crystal; space group; theory; B0 [GPa]
L12 Ni3Sn; Pm-3m; r2SCAN; 187
MgNiN; P42/mmc, #131; r2SCAN; 132
Ni9Cu3O; P-31m, #162; r2SCAN; 193
Dion–Jacobson CsBa2Ta3O10; -; r2SCAN+rVV10; 104
Re2FeNi12Rh8B6; Fm-3m, #225; r2SCAN; 268
Cd3Zn; P63/mmc; r2SCAN+rVV10; 58
FeNiP; P4/nmm; r2SCAN; 161
W3ReC4; Fmm2, #42; r2SCAN; 414
Os3Ge4As3; Im-3m, #229; r2SCAN; 177
defect chalcopyrite CoGa2S4; -; r2SCAN+rVV10; 53
CsBiTeS; P21/c; r2SCAN+rVV10; 24
K4O(SO4); P21/m, #11; r2SCAN+rVV10; 29
KGdHfO4; P-421m, #113; r2SCAN; 97
Cu13O7; C2/m, #12; r2SCAN+U+rVV10; 86
CeTh7O16; C2/m, #12; r2SCAN; 198
LaTaO4; P21, #4; r2SCAN; 151